Calculated properties

formula; symmetry; case; method; result
Y8PtSe3S4; R-3m; neutral B interstitial, 32-atom cell; optB88-vdW; electronic density of states near the Fermi level (within about 0.4 eV) 0.450 states/eV per atom
Y4Zn3Sn; R-3m, no. 166; -; r2SCAN; electronic density of states near the Fermi level (within about 0.4 eV) 0.597 states/eV per atom
Pd2Se3; R-3c, no. 167; -; OFR2; electronic density of states near the Fermi level (within about 0.4 eV) 0.520 states/eV per atom
cubic Laves phase PuRh2; -; neutral Pu vacancy (VPu), supercell of 24 atoms; HSE06; "electronic density of states near the Fermi level (within about 0.4 eV) 0.744 states/eV per atom; spin polarization P close to the Fermi level 51.59 %; total spin moment m_s of the cell 32.35 μ_B; maximum local spin moment 4.826 μ_B"
C15 TaCo2; Fd-3m, no. 227; Cr on the Ta site (CrTa), 1-in-8 replacement; r2SCAN; "electronic density of states near the Fermi level (within about 0.4 eV) 1.010 states/eV per atom; spin polarization P close to the Fermi level -2.28 %; total spin moment m_s of the cell 26.48 μ_B; maximum local spin moment 3.077 μ_B"
Y4N3; Pm-3m, no. 221; C on the N site (CN), 1-in-24 replacement; BLYP; electronic density of states near the Fermi level (within about 0.4 eV) 0.342 states/eV per atom
Nb3Au2; I4/mmm, no. 139; Y on the Au site (YAu), 1-in-10 replacement; LDA; electronic density of states near the Fermi level (within about 0.4 eV) 0.734 states/eV per atom
TiV5; C2/m, no. 12; -; MS-PBEl; electronic density of states near the Fermi level (within about 0.4 eV) 1.639 states/eV per atom
V4C3; Cmmm, no. 65; neutral C vacancy (Vac_C) (site 2 of 2), supercell of 28 atoms; WC; electronic density of states near the Fermi level (within about 0.4 eV) 0.641 states/eV per atom
ZrReSe4; P-1, no. 2; -; r2SCAN+D3(BJ); electronic density of states near the Fermi level (within about 0.4 eV) 0.446 states/eV per atom
Sc2HfZr2Co2; P1, no. 1; -; r2SCAN+rVV10; electronic density of states near the Fermi level (within about 0.4 eV) 1.071 states/eV per atom
SrAuP; P-6m2, no. 187; -; r2SCAN+SOC; electronic density of states near the Fermi level (within about 0.4 eV) 0.161 states/eV per atom